{"formula": "Ge3Sn2Si3", "sg": "Cm", "xc": "GGA-PBE", "volume per atom [Å³/atom]": 26.7}
{"formula": "Th2Al intermetallic", "sg": "I4/mcm", "xc": "r2SCAN+SOC", "electronic density of states near the Fermi level (within about 0.2 eV) [states/eV per atom]": 0.918}